Computed values

With r²SCAN, we obtain for an O atom (bonded to 3 Ga and 1 Zn; 3.49 Å from the defect) at an O vacancy holding one H (charge +1; as H on metal; the missing O was bonded to 1 Ga and 3 Zn; nearest metals Zn at 1.9 Å, Zn at 1.9 Å, Ga at 2.0 Å, Zn at 2.4 Å and Zn at 3.7 Å) in a-GaZnO (Ga:Zn = 1:1) (remark: not checked against measurements; a learned potential made the glass; without the cell's charged background, about 0.2 eV higher per unit of positive charge; with the core hole its sign may differ) an initial-state O 1s binding energy relative to the average for oxygen in the defect-free film of -0.04 eV and an initial-state O 1s core-level binding energy shift relative to the same atom in the defect-free structure of 0.11 eV.
With HSE06 on r2SCAN geometries, we obtain for the F-43m phase of GaAs with Zr-for-Ga substitution at 6.25% of the Ga positions (doping level 1.4×10²¹ cm⁻³) (periodic neutral impurities, r2SCAN lattice of the undoped host, spin-orbit coupling neglected) (remark: not checked against measurements) a L-valley energy relative to the conduction band minimum in the undoped host of 0.414 eV and a doping-induced change in the conduction valley offset E_L − E_c of -0.096 eV.
Calculations on a W atom occupying a Si lattice site in titanium disilicide (space group Cmcm) (lowest-energy inequivalent site) with optB86b-vdW on r2SCAN geometries (remark: not checked against measurements) yield a dissolution energy of W with elemental bulk W and Si as reference states of 1.80 eV.
With RPBE on r2SCAN+rVV10 geometries, we obtain for a wurtzite Al0.67Sc0.33N(0001) thin-film capacitor with its top and bottom Mo(110) electrodes shorted together (8 cation planes thick, ordered alloy with zigzag chains of the rarer cation, at -1% biaxial strain, bcc Mo strained to fit the film, abrupt single-domain model) (remark: the same calculation in r2SCAN+rVV10 missed its lab check; the electrode is strained by up to 5.3%; includes any change in the interface's bonding) a change in electron Schottky barrier height on polarization reversal (P away from minus toward the electrode) of 0.08 eV.
Calculations on the reaction Co(EtCp)2* → Co(EtCp)* + (EtCp)* on Si-terminated CoSi2(111) precovered with 8.1 H per nm² (1.49 nm² surface supercell) with rev-vdW-DF2 (remark: this method missed its lab check on clean surfaces' barriers; the layer has a lower arrangement that the search missed; any barrier to entering the layer is left out; the saddle is mainly another motion than the bond's breaking) yield a transition-state energy relative to the gas-phase reactant of 0.10 eV.
With rev-vdW-DF2//r2SCAN+rVV10, we obtain for the etch step (*Ge)2(*SiF)SiF + F(g) → Si-F-Si, with the radical bridging the two atoms whose bond has parted (F• breaking the Si-Si dimer bond; Ge in place of two of the site's Si neighbours) on dimer-reconstructed Si(100)-(2×1) surface with each dimer atom capped by one F (surface unit cell of 1.18 nm²) (remark: not checked against measurements; its electronic state is in doubt) an energy of reaction, separated reactants to product of -3.95 eV.
With LAK on r2SCAN geometries, we obtain for an In atom (neighbours O at 2.07, 2.07, 2.08 and 2.10 Å; nearest metal Zn at 3.09 Å; 2.3 Å from the defect) at an O vacancy with one H 3.2 Å away (charge 0; as H on metal; the missing O was bonded to 3 In and 1 Ga; the metals nearest to the vacant site are In at 1.9 Å, Zn at 2.1 Å, In at 2.3 Å, Ga at 3.0 Å and Ga at 3.5 Å) in a-InGaZnO4 (low density, 5.53 g/cc) (remark: a learned potential made the glass; this form is never the stable one in HSE06) an atomic s spin population ρ_s in the PAW sphere of 0.013 electrons, a p-projected spin density integrated over the atomic PAW sphere of 0.003 electrons and a d-projected spin population within the atomic PAW sphere of 0.002 electrons.
Calculations on an O atom (neighbours Zn at 2.00 Å (which has 4 O), In at 2.12 Å (5 O), In at 2.20 Å (4 O), Zn at 2.27 Å (5 O); 2.88 Å from the defect) at an O vacancy (charge 0; the missing O was bonded to 3 In and 1 Zn; nearest metals Zn at 1.9 Å, In at 1.9 Å, In at 2.1 Å, In at 2.3 Å and Ga at 3.3 Å) in amorphous In-Ga-Zn-O (In:Ga:Zn = 2:1:3) with LAK on r2SCAN geometries (remark: such values missed their lab check; a learned potential made the glass; the sign means little, as η is near 1) yield a ¹⁷O QCC (C_Q) of -2.94 MHz and an EFG asymmetry parameter η of 0.83.
With HSE06, we obtain for a Ni atom occupying a Zn lattice site in wurtzite zinc(II) oxide (charge 0, spin 1, about Cs symmetry, nucleus: O with 1 Ni at 1.97 Å and 3 Zn at 1.97 to 1.98 Å, 1.97 Å from the atom with the most spin, mean of 2 alike) a ¹⁷O principal hyperfine coupling constant (smallest in magnitude) of -10.7 MHz, a principal component of A(¹⁷O) with the second-largest magnitude of -12.3 MHz, an oxygen-17 hyperfine interaction tensor eigenvalue farthest from zero of -25.4 MHz and a core-polarization contribution to the ¹⁷O isotropic hyperfine coupling constant of 3.45 MHz.
With ωB97X-D3(BJ), we obtain for the reactant complex of the gas-phase protolysis TaH3Cp2 + HCOOH → TaH2(HCOO)Cp2 + H2 (singlet spin state) a hydrogen–hydrogen distance for the bond formed by the reaction of 1.52 angstrom and a MBO(H–H) for the bond made in the reaction of 0.10.
With rev-vdW-DF2, we obtain for the bond-breaking step IrF6* → IrF5* + fluorine adatom on iridium (211) with a preadsorbed CH3 density of 6.4 nm⁻² (1.09 nm² surface supercell) (remark: this method missed its lab check on clean surfaces' barriers; it binds differently on the clean surface) a ΔΔE_TS (covered − clean, each vs. gas phase) of 0.79 eV.
With r²SCAN, we obtain for an In atom (bonded to 6 O; 2.93 Å from the defect) at interstitial H (charge +1; as a hydroxyl; nearest metals In at 2.6 Å, In at 2.7 Å, In at 2.7 Å, In at 2.9 Å and In at 2.9 Å) in In2O3 in the amorphous phase (remark: such values missed their lab check, which had only other elements; a learned potential made the glass) a ¹¹⁵In quadrupolar coupling constant C_Q of -94 MHz and an EFG asymmetry parameter η of 0.31.